DFT-r2SCAN run on rhombohedral CaCl3F12 [R3c] finished: mean Bader basin volume (Ca) = 12.0 Å³, mean Bader basin volume (Cl) = 15.0 Å³, mean Bader basin volume (F) = 16.1 Å³
DFT-r2SCAN run on tetragonal Zr2FeRh [P4/mmm] finished: net magnetic moment = 0.21 μB/atom
DFT-r2SCAN run on tetragonal CaRuRhC2 [I-4m2] finished: resistivity times mean free path along worst axis = 21.1 ×10⁻¹⁶ Ω m²
DFT-r2SCAN run on hexagonal Y3Mg3Rh2Pt [P-62m] finished: states at the Fermi level = 0.65 per eV per atom